monoclinic HgI2O2Pb2 [C2/m, No. 12] / rVV10 (remark: doubtful) / harmonic mean of the directional hole effective masses: 0.833 m_0
monoclinic Ga2S2SeTeTl2 [Pm, No. 6] / DFT (PBEsol) (remark: doubtful: the gap is so narrow that the bands may be inverted) / harmonic mean of the directional hole effective masses: 0.506 m_0
tetragonal N2NaTa [I-42d, No. 122] / DFT (PBEsol) (remark: doubtful) / harmonic mean of the directional hole effective masses: 1.334 m_0
tetragonal AlGaLi2O4 [I-4, No. 82] / DFT (r2SCAN) (remark: doubtful) / harmonic mean of the directional hole effective masses: 3.460 m_0
orthorhombic Ca2O3Zn [Immm, No. 71] / r2SCAN+rVV10 / harmonic mean of the directional hole effective masses: 1.870 m_0
LuSc2Ga2N5 [R-3m] / DFT (r2SCAN) / harmonic mean of the directional hole effective masses: 0.627 m_0
monoclinic Ba3OSSe3Si [Cm, No. 8] / DFT (r2SCAN) (remark: doubtful) / harmonic mean of the directional hole effective masses: 0.820 m_0
Hg3GeO4 [P1] / HSE06+D3(BJ) (remark: doubtful) / harmonic mean of the directional hole effective masses: 1.014 m_0
monoclinic GaIn3S2Se2 [Cm, No. 8] / optB88-vdW / harmonic mean of the directional hole effective masses: 0.390 m_0
monoclinic AgKMgS2 [P2/c, No. 13] / AM05 (remark: doubtful) / harmonic mean of the directional hole effective masses: 0.631 m_0
orthorhombic Cd2O3Sr [Immm, No. 71] / AK13 / harmonic mean of the directional hole effective masses: 1.247 m_0
tetragonal Bi4K3Mg4Rb [I4mm, No. 107] / SCAN (remark: doubtful) / harmonic mean of the directional hole effective masses: 0.429 m_0
monoclinic AuCuRb2Se2 [C2/m, No. 12] / TASK (remark: doubtful) / harmonic mean of the directional hole effective masses: 0.524 m_0
Cd2MgS2Te [P3m1] / DFT (r2SCAN) / harmonic mean of the directional hole effective masses: 0.318 m_0
cubic AlAuLiSc [F-43m, No. 216] / DFT (PBEsol) / harmonic mean of the directional hole effective masses: 0.426 m_0 / shear modulus (VRH average): 62.71 GPa / E_VRH: 155.4 GPa / elastic stiffness coefficient c11: 147.9 GPa / elastic stiffness coefficient c12: 75.28 GPa
monoclinic BrCl2F6K3 [C2/m, No. 12] / HISS (remark: doubtful) / harmonic mean of the directional hole effective masses: 5.873 m_0
AgZnInSe3 [Cm] / AK13 (remark: doubtful) / harmonic mean of the directional hole effective masses: 1.027 m_0
orthorhombic S2Se2TeZn5 [Imm2, No. 44] / TASK / harmonic mean of the directional hole effective masses: 0.410 m_0
tetragonal AgBSe2 [I-42d, No. 122] / DFT (r2SCAN) (remark: doubtful) / harmonic mean of the directional hole effective masses: 0.380 m_0
monoclinic Ag2BeBr3I [Cm, No. 8] / DFT (r2SCAN) (remark: doubtful) / harmonic mean of the directional hole effective masses: 1.319 m_0
FrCsPb2F6 [Fm-3m] / PBEsol+SOC / harmonic mean of the directional hole effective masses: 0.314 m_0
CaZrO3 [R-3] / DFT (LDA) (remark: doubtful) / harmonic mean of the directional hole effective masses: 2.494 m_0
Y2Au2S3O [Pm] / DFT (r2SCAN) (remark: doubtful: it relaxed to a cell whose proportions differ from the given one's by over 8%) / harmonic mean of the directional hole effective masses: 0.934 m_0 / shear modulus (VRH average): 11.24 GPa / E_VRH: 30.86 GPa / largest normal-mode wavenumber at the simulation cell's Brillouin-zone center: 528.8 cm⁻¹ / alloy formation enthalpy from the R-3m parent compounds YAuO2 and YAuS2: 82.64 meV/atom / Hill-averaged Poisson ratio: 0.373
AgCuZnSiTe4 [I-4] / rev-vdW-DF2 / harmonic mean of the directional hole effective masses: 0.156 m_0